Al2 Ga3 N4 P1 (Cm) | PET-OMat-S (machine-learned potential) | formation energy -0.72 eV/atom
Ag3 O4 P1 (R3c) | r2SCAN | formation energy -1.22 eV/atom [lab value: Ag3 O4 P1 (cubic, P-43n): formation enthalpy -990 kJ/mol (298 K)]
Cu1 Mo1 Ti2 (Fm-3m) | PBEsol | formation energy -0.13 eV/atom
Ti1 Zn5 (Cmmm) | LDA (remark: doubtful: it includes the strain energy of another functional's geometry) | formation energy -0.13 eV/atom
O12 Sc6 W1 (R-3) | r2SCAN | formation energy -3.57 eV/atom [lab value: formation enthalpy -6577.2 kJ/mol]
Al5 W1 (P6322) | PBEsol | formation energy -0.16 eV/atom
LaPtZn (P-6m2) | TM | formation energy -0.74 eV/atom
Ba1 Ca2 S3 (Immm) | MS1 | formation energy -2.17 eV/atom
ordered In2.5Ga0.5Te2 (C2/m) | PBEsol | formation energy -0.22 eV/atom
ordered W0.75Mo0.25Ta2 (Immm) | r2SCAN | formation energy -0.08 eV/atom
Ta3Ga (Pm-3n) | LDA | formation energy -0.11 eV/atom
Ge1 Hf1 Se1 (P4/nmm) | PBEsol | formation energy -1.03 eV/atom
Cl6 Rb2 Te1 (I4/m) | rev-vdW-DF2 (remark: doubtful: it includes the strain energy of another functional's geometry) | formation energy -1.45 eV/atom [lab value: Cl6 Rb2 Te1 (Fm-3m): formation enthalpy -1237 kJ/mol (single crystal, 298 K)]
Ba2 Hf2 O7 Sr1 (I4/mmm) | WC | formation energy -3.45 eV/atom
N2 Si1 Zn1 (I-42d) | HSE06 (remark: doubtful: it includes the strain energy of another functional's geometry) | formation energy -0.87 eV/atom
Cd5 Se2 Te4 Zn1 (Cm) | r²SCAN+SOC (remark: doubtful: it includes the strain energy of another functional's geometry) | formation energy -0.61 eV/atom
Co1 Pt2 Sn1 (P4/mmm) | PBEsol (remark: not the ground state) | formation energy -0.25 eV/atom
ordered TiIn0.5Al1.5 (Cmmm) | LDA | formation energy -0.35 eV/atom
Ag1 Al3 As2 Te2 (P-4m2) | r²SCAN+D3(BJ) (remark: doubtful: it includes the strain energy of another functional's geometry) | formation energy -0.47 eV/atom
Ti3Pd3GeSi2 (P-62m) | r2SCAN | formation energy -0.79 eV/atom
Sr2AlNbO6 (Fm-3m) | r2SCAN | formation energy -3.35 eV/atom
Hf6Ag5Au (Cmm2) | r2SCAN | formation energy -0.19 eV/atom
TiOsAl2 (F-43m) | HSE06 (remark: doubtful: it includes the strain energy of another functional's geometry) | formation energy -0.65 eV/atom
Pb2SnS2Se (P3m1) | PBEsol | formation energy -0.52 eV/atom
YGa4N5 (I4/m) | LDA (remark: doubtful: it includes the strain energy of another functional's geometry) | formation energy -0.64 eV/atom
Tl1 V2 (I4/mmm) | PBEsol | formation energy 0.23 eV/atom
Ba3HfTiSnO9 (P3m1) | BLYP | formation energy -3.06 eV/atom
Sr2ZnO2I2 (C2/m) | AM05 | formation energy -2.21 eV/atom
Cu1 La2 N2 (I4/mmm) | r²SCAN+D3(BJ) | formation energy -1.25 eV/atom
C1 Pb5 Si2 (Cmm2) | rSCAN | formation energy 0.49 eV/atom
Sc3HF2Br3I3 (Cm) | LAK (remark: doubtful: it includes the strain energy of another functional's geometry) | formation energy -2.13 eV/atom
antiperovskite K3OI | TM | formation energy -1.37 eV/atom